r2SCAN+U gives orthorhombic InMoO₄ (Cmmm) a ρ of 6.31 g/cc and an E_hull (compound itself excluded from the hull) of 8 meV/atom.
DFT (PBEsol) predicts that rhombohedral Po₂Te₃ (R3̄m) has a ρ of 8.07 g/cc, an E_hull (compound itself excluded from the hull) of 8 meV/atom and an electronic density of states at the Fermi level N(E_F) of 0.56 per eV per atom.
DFT (r2SCAN) predicts that rhombohedral GaAlSiO₄ (R3c) has a ρ of 2.86 g/cc, an E_hull (compound itself excluded from the hull) of 138 meV/atom and an atomisation energy per atom of 5.80 eV per atom.
DFT (PBEsol) predicts that hexagonal Sc₂VMoC₄ (P6₃/mmc) has a ρ of 5.56 g/cc, an E_hull (compound itself excluded from the hull) of 34 meV/atom and an electronic density of states at the Fermi level N(E_F) of 0.42 per eV per atom.